DFT results

r²SCAN gives LaLuAg2O2 (#74) a mean distance from Lu to its 4 nearest neighbours of 2.173 Å.